Task: estimate the r2SCAN on r2SCAN+rVV10 geometries result for an isolated slab with 8 metal-atom layers built from bulk ferroelectric Pca21 Hf0.5Zr0.5O2 in the (101) orientation (polar axis c, Hf and Zr in alternate planes, with 4 H2O taken up on each face per 37 Å² cell) (remark: not checked against measurements; includes the effect of the field from its faces' net charge; it may have no barrier to the lower form; only metastable).
Answer: surface excess energy per unit area relative to the parent crystal and gaseous H2O at 0 K, averaged over both sides -0.350 J/m2 and E − E_ref (ref.: bulk monoclinic P21/c with isolated H2O at 0 K) -45.8 meV per cation